| compound | system | theory | remark | position of the +1/0 charge transition level relative to the valence-band maximum of 4H-SiC [eV] | position of the 0/-1 charge transition level relative to the valence-band maximum of 4H-SiC [eV] |
|---|---|---|---|---|---|
| •C≡Si3 center with S added close to the SiO₂/4H-SiC{0001} interface | at a depth of 1.0 Å in 4H-SiC, measured from interface 2 between its C face (0001̄) and SiO₂ | TASK | one site in one model; a lower structure may be missing; the same calculation in HSE06 missed its lab check | 0.31 | 1.21 |